## the reaction SiI3N(C(CH3)(NCH3))(CH3)* → SiI2N(C(CH3)(NCH3))(CH3)* + I* on Si-terminated CoSi2(111)
r2SCAN+rVV10//rev-vdW-DF2 results
remark: the same calculation in rev-vdW-DF2 missed its lab check
transition-state level on the energy profile, with the gas-phase reactant as zero: -0.51 eV

## bare Ru(0001), reaction Ru(tmm)(CO)3 → C7H5O3Ru* + H* (by C-H scission; Ru(tmm)(CO)3 = tricarbonyl(trimethylenemethane)ruthenium) at a full inhibitor layer of HCOOH (bound by HCOOH → CHO2* + ½ H2; 7.6 per nm²), 1.57 nm² cell, gas at 10 Pa
transition-state theory on r2SCAN+rVV10 results
remark: not checked against measurements; a higher saddle may lie on the way; an unconfirmed saddle; assumes that the H is carried off; the inhibitors move aside, over an unknown barrier; with estimated vibrations
log10 of the net rate per site in s⁻¹ at 150 °C, for this reaction in the absence of competing ones: -30.8
log10 of the net rate per site in s⁻¹ at 250 °C, for this reaction in the absence of competing ones: -25.2
log10 of the net rate per site in s⁻¹ at 350 °C, for this reaction in the absence of competing ones: -21.3

## a 5-layer stack of WS2 in AbA BcB CaC AcA CaC stacking, sites lettered from the bottom, anions in capitals
DFT-LDA results
remark: not checked against measurements; the LDA lacks long-range dispersion
layer-layer binding energy per vdW interface: 12.39 meV/Å²

## a-InGaZnO (In:Ga:Zn = 3:1:2), Zn atom (bonded to 5 O; to 6 O without the defect; 2.51 Å from the defect) at an O vacancy (charge 0; the missing O was bonded to 1 In and 3 Zn; nearest metals In at 1.7 Å, Zn at 2.0 Å, Zn at 2.3 Å, Zn at 2.5 Å and Zn at 3.4 Å)
LAK on r2SCAN geometries results
remark: such values missed their lab check; a learned potential made the glass; it may ionize in a larger cell
electric quadrupole interaction constant C_Q(⁶⁷Zn): 26.9 MHz

## amorphous SiO2 surface bearing 4.1 OH per square nanometre, etch step (*O)3Si(OH) + H2O(g) → (*O)2Si(OH)2 + *OH (H2O breaking the Si-O back bond), one Si at the site coordinated before the step to O at 1.60, 1.63, 1.64 and 1.64 Å, 1.45 nm² simulation cell
ωB97M-V//r2SCAN+rVV10 with a CCSD(T) cluster correction results
remark: not checked against measurements; one patch of a glass that a learned potential made; one site of one small amorphous model; the surface is metastable, as it has a lower form
adsorption energy of the reactant in the initial state, negative when bound: -0.57 eV
ΔE_rxn (separated reactants → product): -0.85 eV

## a-InGaZnO (In:Ga:Zn = 2:2:1), O atom (bonded to 1 In, 1 Ga and 2 Zn; 3.92 Å from the defect) at interstitial H (charge +1; as a hydroxyl; nearest metals Ga at 2.3 Å, Zn at 2.6 Å, Ga at 2.9 Å, In at 3.1 Å and Ga at 3.2 Å)
LAK on r2SCAN geometries results
remark: such values missed their lab check; a learned potential made the glass; includes a lasting rearrangement of the glass
¹⁷O C_Q: 1.98 MHz

## aqueous cleavage of the Si-C bond of Si(OH)3-CH2NH2 (a cluster model of a low-k film, as made or after a plasma) by acid hydrolysis with H3O⁺, 3 additional explicit water molecules, 1 M etchant, associative mechanism
ωB97M-V/SMD//B3LYP-D4 results
remark: this method missed its lab check; the change with temperature is unreliable
largest free energy barrier at 80 °C measured from the reactants or any preceding minimum: 160.9 kJ/mol
log10 of the Eyring rate constant per bond (s⁻¹) at 80 °C and 1 M etchant: -10.9
largest free energy barrier at 160 °C measured from the reactants or any preceding minimum: 162.9 kJ/mol
log10 of the Eyring rate constant per bond (s⁻¹) at 160 °C and 1 M etchant: -6.7

## unsupported (100) thin film of fluorite-structured CeO2 (Fm-3m) with 7 cation layers, zero adsorbate coverage
r2SCAN+rVV10 results
remark: not checked against measurements
specific surface energy (mean of both faces): 1.92 J m-2
energy relative to the bulk cubic (fluorite, Fm-3m) phase: 505.2 meV per cation
size of the vacuum-level shift from one face to the other: 0.00 eV